First-principles data

## Al2 Ga1 N2 P1 (P3m1, no. 156)
SevenNet-l3i5 (machine-learned potential) results
remark: without LO-TO splitting
highest zone-center phonon frequency: 611 cm⁻¹

## Pd1 Pt1 Si1 (F-43m, no. 216)
HSE06 hybrid DFT results
remark: doubtful: it includes the strain energy of another functional's geometry
formation energy: -0.82 eV per atom